DFT results

the gas-phase ion-pair formation e⁻ + InMeCl2 → InCl2⁻ + CH3⁺ + e⁻ by PBE0-D3(BJ)//ωB97X-D3(BJ) (remark: not checked against measurements) -> thermochemical threshold energy at 0 K 9.35 eV
gas-phase dissociative ionization e⁻ + AlBr3(thf) → AlBr2(thf)⁺ + Br + 2 e⁻, thf: tetrahydrofuran by r2SCAN-D4//ωB97X-D3(BJ) (remark: not checked against measurements) -> thermochemical threshold energy at 0 K 10.21 eV
gas-phase ion-pair dissociation e⁻ + SbO2 → SbO⁺ + O⁻ + e⁻ by ωB97M-V//ωB97X-D3(BJ) (remark: not checked against measurements) -> thermochemical threshold energy at 0 K 9.68 eV
dissociative (e,2e) reaction of gas-phase SiCl2I leading to neutral SiCl2 and the I⁺ ion by PBE0-D3(BJ)//ωB97X-D3(BJ) (remark: not checked against measurements) -> thermochemical threshold energy at 0 K 11.98 eV
gas-phase ion-pair dissociation e⁻ + RuI2(CO)2 → RuI(CO)2⁺ + I⁻ + e⁻ by CCSD(T)//ωB97X-D3(BJ) (remark: not checked against measurements) -> thermochemical threshold energy at 0 K 7.45 eV
gas-phase dissociative electron attachment e⁻ + Si(tBu)F2 → Si(tBu)F + F⁻ by B2GP-PLYP-D3(BJ)//ωB97X-D3(BJ) (remark: not checked against measurements) -> thermochemical threshold energy at 0 K 1.90 eV
ZrF2Cl⁺ + F + 2e⁻ channel in electron ionization of gaseous ZrF3Cl by PBE0-D3(BJ)//ωB97X-D3(BJ) (remark: not checked against measurements) -> thermochemical threshold energy at 0 K 14.40 eV
gas-phase dissociative ionization e⁻ + TaCl4(NEtMe) → TaCl4 + NEtMe⁺ (rearranged) + 2 e⁻ by ωB97M-V//ωB97X-D3(BJ) (remark: not checked against measurements) -> thermochemical threshold energy at 0 K 8.36 eV